Crystal  Space group  Case  Theory  Remark  Result  measured
lutetium nickel borocarbide  I4/mmm, no. 139  (1 0 0) surface plane, 3.4 Å thick  AM05  -  average DOS within approximately ±0.2 eV of the Fermi level 0.518 states/eV per atom  -
GeSi4  Cm, no. 8  aluminum at the germanium position, 1/6 substitution  GFN1-xTB (tight binding)  doubtful: the k-points may have missed a band edge, or a crossing of bands  calculated energy separation between the highest filled and lowest empty states 0.000 eV  -
Pt3Te2  I4/mmm  -  PBE+D3(BJ)  without LO-TO splitting  highest phonon wavenumber at q = 0 (without LO–TO splitting) 195 cm-1  -
Co3YB2  P6/mmm, no. 191  neutral yttrium monovacancy, 36 atoms per supercell  DFT-PBE  -  average DOS within approximately ±0.4 eV of the Fermi level 0.707 states/eV per atom  -
V4Ta  -  (110)-oriented film, roughly 8 Å in thickness, a {321} face of the cubic parent, outermost vanadium substituted with titanium  DFT-PBE  -  mean nearest-neighbour distance 2.533 Å; vertical distance between the top and bottom atoms 7.196 Å  -
Sn2CuAu  P312, no. 149  (11-20) surface plane, 3.7 Å thick  DFT-r2SCAN  -  electron work function 4.51 eV  -
RbSO2F  P21/m  (001) surface, 6.8 Å film  r2SCAN+rVV10  -  electron affinity χ 1.71 eV  -
Co2AsSb  Cm  (010) surface, 11.0 Å film  DFT-PBEsol  -  electron work function 4.92 eV  -
TiPtSe4  P-3m1  neutral Se vacancy (site 1 of 4), 36-atom cell  PBE+D3(BJ)  -  average outward displacement of the defect's nearest neighbors 0.329 Å; greatest distance moved by any host atom 0.369 Å  -
Al6GaInP6As2  Cm, no. 8  -  DFT-PBE  -  directionally averaged hole effective mass (harmonic mean) 0.278 m_e  -
Pt2GeSi  P21/m  (010) surface, 5.5 Å film  DFT-PBE  -  electron work function 4.73 eV  -
α-cristobalite SiO2  P41212  (100) surface, 12.7 Å film  DFT-PBE  -  calculated band-gap energy 2.42 eV  bulk SiO2 (amorphous, fused silica): band gap 9.0 eV (298 K)
zinc-blende SiGe  -  (1 1 0) surface plane, H-passivated thin film, t = 7.9 Å  PBE+D2  -  electron affinity χ 3.33 eV  -
VScSi2S2  P4mm, no. 99  titanium at the vanadium position, 1/4 substitution  DFT-PBE  -  a-axis lattice constant 3.461 Å; c 7.824 Å; average of the 9 shortest interatomic distances from the doping site 2.638 Å; change in cell volume per atom 0.969 %  -
PbSn4Se5  I4/mmm  (110) surface, 6.0 Å film  DFT-PBEsol  doubtful  surface energy per unit area 0.16 J/m²  -
Pt2ZrSe2S4  -  free-standing 2D crystal  GFN1-xTB (tight binding)  -  directionally averaged hole effective mass (harmonic mean) 1.377 m_e  -
Ga2BAl3As6  P31m, no. 157  -  DFT-PBEsol  -  ρ_calc 4.472 g/cm3; mean nearest-neighbour distance 2.294 Å; a-axis lattice constant 6.737 Å; c 6.432 Å; average bond length from Ga to its 4 closest atoms 2.493 Å; average bond length from B to its 4 closest atoms 2.112 Å  -
potassium phosphide  P63/mmc, no. 194  (0001) surface plane, 9.7 Å thick  DFT-PBEsol  -  electron affinity χ 1.64 eV  -
HgCd2S2Te  P3m1, no. 156  (11-20) surface plane, 6.4 Å thick  PW91  -  ionization potential 5.50 eV  -
SnGe2N4  P21/m  -  PBEsol+D3(BJ)  doubtful: it includes the strain energy of another functional's geometry  ΔE_f -0.06 eV per atom  -
PdPtSe2S2  P21/c, no. 14  neutral selenium antisite on the sulfur site, 24 atoms per supercell  rev-vdW-DF2  -  average outward displacement of the defect's nearest neighbors 0.049 Å; greatest distance moved by any host atom 0.073 Å  -
MoWS3Se  P3m1, no. 156  antimony at the molybdenum position, 1/4 substitution  DFT-PBE  doubtful: it includes the strain energy of another functional's geometry  energy of substitution 5.71 eV  -
Cu5Ni2  C2/m, no. 12  (1 0 0) surface plane, 4.1 Å thick  DFT-PBE  -  electron work function 4.54 eV  -
Mo3W2Nb  Amm2, no. 38  (0 1 0) surface plane, 4.5 Å thick  DFT-PBE  -  surface energy per unit area 2.81 J/m²  -